Computed values

Compound	Case	Theory	Remark	Result
hydroxylated monoclinic HfO2(-111), with 2.3 terminal OH and 2.3 bridging OH per nm²	C atom (in C9H23HfN3; bonded to 2 H, N and C; one of 2 alike) of the adsorbed product of the step O-Hf(NEtMe)3* + O → O-Hf(NEtMe)2(NMeCHMe)* + OH (earlier: Hf(NEtMe)4 binds at O-H and loses NEtMe as HNEtMe), coverage 0.76 per nm²	r2SCAN+rVV10	the product may have lower forms	distance from C to its nearest bonded H neighbour 1.09 Å; longest C-H bond distance 1.10 Å; r(C-N) 1.48 Å; bond length d(C-C) 1.52 Å; vertical distance above the highest heavy atom of the adsorbate-free surface 1.5 Å
a-Al2O3 functionalized with OH at 7.2 groups/nm²	C atom (in C8H25N4Zr; bonded to 3 H and N; one of 8 alike) of reacted Zr(NMe2)4 (turned into C8H25N4Zr (with H from the slab, on O)), adsorbed at an areal density of 0.45/nm²	r2SCAN+rVV10	one small patch, and a learned potential made the glass; the surface is metastable, as it has a lower form; other products may be lower	distance from C to its nearest bonded H neighbour 1.09 Å; longest C-H bond distance 1.10 Å; r(C-N) 1.45 Å; vertical distance above the highest heavy atom of the adsorbate-free surface 3.3 Å
clean (0001) surface of cobalt	C atom (in C2H6Al; bonded to 3 H and Al; one of 2 alike) of the adsorbed product of the step AlMe3 → AlMe2* + Me*, adsorbed at an areal density of 1.19/nm²	r2SCAN+rVV10	the product may have lower forms	distance from C to its nearest bonded H neighbour 1.09 Å; longest C-H bond distance 1.10 Å; r(C-Al) 1.97 Å; vertical distance above the highest heavy atom of the adsorbate-free surface 3.4 Å